{"compound": "pyrite palladium pernitride", "space_group": "Pa-3", "system": "(110) facet, 3.4 Å film", "method": "r²SCAN", "conduction band minimum below the vacuum level [eV]": 4.62}
{"compound": "InMnI3", "system": "(110) film, about 8 Å thick (on the ordered crystal's own axes)", "method": "HSE", "remark": "not the ground state", "conduction band minimum below the vacuum level [eV]": 3.47}
{"compound": "InAlSe3", "system": "free-standing 2D crystal", "method": "GGA-PBEsol", "remark": "doubtful", "conduction band minimum below the vacuum level [eV]": 5.14}
{"compound": "RhClI2", "system": "free-standing 2D crystal", "method": "N12", "conduction band minimum below the vacuum level [eV]": 4.27}